Simulation summary

Compound  Space group  System  Functional  Result
alpha-MnMoO4-type CrVO₄  -  temperature: 600 K  r2SCAN+U  frequency ω at which the normalized cumulative κ_L reaches 50% 70 cm-1; frequency ω at which the normalized cumulative κ_L reaches 90% 266 cm-1
CaMgTe₂  R3̄m, rhombohedral  -  r2SCAN+rVV10  average volume per atom 28.9 Å³/atom
IrBiAs  P2₁/c, monoclinic  -  HSE06 with spin–orbit coupling  undoped Seebeck coefficient at 300 K in the density-of-states scattering model -94 uV/K; undoped Seebeck coefficient at 600 K in the density-of-states scattering model -102 uV/K; undoped Seebeck coefficient at 900 K in the density-of-states scattering model -98 uV/K
BiCuSF₂  Cmcm, orthorhombic  free carriers (electrons)  HSE06 with spin–orbit coupling  thermoelectric power at 600 K and a carrier density of 1e+18 cm⁻³ -540 uV/K; thermoelectric power at 600 K and a carrier density of 1e+19 cm⁻³ -344 uV/K; thermoelectric power at 600 K and a carrier density of 1e+20 cm⁻³ -167 uV/K; thermoelectric power at 600 K and a carrier density of 1e+21 cm⁻³ -70 uV/K
Sr₆MnN₅  P6₃/mcm, hexagonal  temperature: 300 K  r²SCAN  frequency ω at which the normalized cumulative κ_L reaches 50% 46 cm-1; frequency ω at which the normalized cumulative κ_L reaches 90% 143 cm-1
Mg₂MoO₄  P4₁22, tetragonal  temperature: 300 K  r2SCAN+U  lattice thermal conductivity κ_L of an individual 100 nm crystallite along the a axis 7.7 W/mK; κ_L along b in a single 100 nm grain 7.7 W/mK; κ_L along c in a single 100 nm grain 7.4 W/mK
Bi₆CoO₈(SO₄)₂  C2, monoclinic  -  r2SCAN+U and HSE06  frequency of the highest polar LO mode 1199 cm-1
ordered Ga₀.₇₅Al₀.₂₅P  P4̄3m, cubic  -  r²SCAN  hole polaron coupling constant α 0.26; electron polaron coupling constant α 0.22
Ba₄Ga₂O₇  P2₁/c, monoclinic  -  r²SCAN  rms vibrational amplitude of O in the a direction at 298 K 0.130 Å; b-axis RMS displacement of O at 298 K 0.119 Å; √⟨u_c²⟩ of O at 298 K 0.130 Å
Ca₃GeSe₄  Pmm2, orthorhombic  -  r2SCAN+rVV10  one-dimensional rms displacement of Ca atoms at 298 K 0.097 Å; one-dimensional rms displacement of Ge atoms at 298 K 0.139 Å; one-dimensional rms displacement of Se atoms at 298 K 0.097 Å
Ag2SnSiS4  Pmn21  -  r²SCAN  largest longitudinal component of the piezoelectric stress tensor in any direction 0.45 C/m2; hydrostatic piezoelectric strain coefficient (magnitude) 2.3 pC/N; (k_t²)_max 2.6 %; maximum effective transverse piezoelectric coefficient e_31,f 0.51 C/m2; largest piezoelectric energy harvesting (PEH) figure of merit 2.9 GPa
SbPO₄  P2₁/m, monoclinic  free carriers (electrons)  HSE06 with spin–orbit coupling  thermoelectric power at 300 K and a carrier density of 1e+18 cm⁻³ -666 uV/K; thermoelectric power at 300 K and a carrier density of 1e+19 cm⁻³ -468 uV/K; thermoelectric power at 300 K and a carrier density of 1e+20 cm⁻³ -277 uV/K; thermoelectric power at 300 K and a carrier density of 1e+21 cm⁻³ -120 uV/K
GaS  P6̄m2, hexagonal  temperature: 600 K  r2SCAN+rVV10  lattice thermal conductivity κ_L of an individual 100 nm crystallite along the a axis 11 W/mK; κ_L along b in a single 100 nm grain 11 W/mK; κ_L along c in a single 100 nm grain 0.64 W/mK
TlHPO₃  P2₁/c, monoclinic  valence-band holes  HSE06 with spin–orbit coupling  thermoelectric power at 900 K and a carrier density of 1e+18 cm⁻³ 738 uV/K; thermoelectric power at 900 K and a carrier density of 1e+19 cm⁻³ 539 uV/K; thermoelectric power at 900 K and a carrier density of 1e+20 cm⁻³ 341 uV/K; thermoelectric power at 900 K and a carrier density of 1e+21 cm⁻³ 146 uV/K
Bi₂Al₄O₉  Pbam, orthorhombic  temperature: 300 K  r²SCAN  cubic force at classical thermal amplitudes (% of harmonic) 13; percentage contribution of four-phonon processes to the scattering of heat-carrying phonons 5; percentage of κ_lat carried by phonon coherences 6
AlN  R3m, rhombohedral  -  r²SCAN  maximum squared thickness-shear coupling factor 2.6 %; maximum effective transverse piezoelectric coefficient e_31,f 0.58 C/m2; largest piezoelectric energy harvesting (PEH) figure of merit 4.8 GPa